Simulation summary

When FePd<sub>2</sub>SeS (No. 46) is calculated with HSE (remark: doubtful: it includes the strain energy of another functional's geometry), the mixing energy relative to FePd<sub>2</sub>Se<sub>2</sub> and FePd<sub>2</sub>S<sub>2</sub> in the Ibam structure is 88.87 meV atom⁻¹.